compound, system, functional, remark, result
SiO2/Si3N4, "N dangling bond (backed by two Si) with Se in place of the N (charge -2; 3.7 Å into the amorphous Si3N4 from the interface; nearest its centre are Se at 0.0 Å, Si at 2.4 Å and Si at 2.4 Å) in a stack", PBEsol on HSE06 geometries, atoms' shifts narrowly missed their lab check; one small model of the interface; atoms move off their sites, "initial-state Si 2p binding-energy shift caused by the defect (one atom 2.4 Å from the defect's centre, the lower in value of 2 sorts there) -1.44 eV; initial-state Si 2p binding-energy shift caused by the defect (one atom 2.4 Å from the defect's centre, the higher in value of 2 sorts there) -1.34 eV; initial-state Si 2p binding-energy shift caused by the defect (one atom 2.5 Å from the defect's centre) -0.41 eV; initial-state N 1s binding-energy shift caused by the defect (one atom 2.7 Å from the defect's centre, the lower in value of 2 sorts there) -2.56 eV; initial-state N 1s binding-energy shift caused by the defect (one atom 2.7 Å from the defect's centre, the higher in value of 2 sorts there) -1.44 eV; initial-state N 1s binding-energy shift caused by the defect (one atom 2.9 Å from the defect's centre) -1.79 eV"
SiO2/Si0.75Ge0.25(001) strained to Si, "Si vacancy (charge 0; 2.0 Å into the Si0.75Ge0.25 from the interface; nearest its centre are Si at 0.8 Å, Si at 2.2 Å and Si at 2.3 Å) in a stack", PBEsol on HSE06 geometries, atoms' shifts narrowly missed their lab check; one small model of the interface; the alloy is an ordered stand-in; atoms move off their sites, "initial-state Si 2p binding-energy shift caused by the defect (one atom 3.9 Å from the defect's centre, the higher in value of 2 sorts there) -0.06 eV; initial-state Ge 2p binding-energy shift caused by the defect (one atom 4.0 Å from the defect's centre) -0.11 eV; initial-state Si 2p binding-energy shift caused by the defect (one atom 4.0 Å from the defect's centre, the lower in value of 2 sorts there) 0.05 eV; initial-state Si 2p binding-energy shift caused by the defect (one atom 4.0 Å from the defect's centre, the higher in value of 2 sorts there) 0.15 eV; initial-state Si 2p binding-energy shift caused by the defect (one atom 4.3 Å from the defect's centre) 0.05 eV"